DFT results

1. Ba2InPO6 (P4/mmm): PET-OMat-S (machine-learned potential) Hill-averaged shear modulus GH 67.78 GPa, VRH Young's modulus 167.7 GPa, C11 200.9 GPa, C12 83.09 GPa, C13 60.49 GPa, C33 159.4 GPa
2. Ti2N2O (I4/mmm): MACE-MPA-0 (machine-learned potential) Hill-averaged shear modulus GH 38.40 GPa, VRH Young's modulus 106.0 GPa, Poisson's ratio (Voigt–Reuss–Hill average) 0.381, longitudinal wave velocity of the polycrystalline aggregate 7.889 km s⁻¹, isotropic aggregate VS 3.461 km s⁻¹, Debye temperature derived from elastic moduli 477.3 K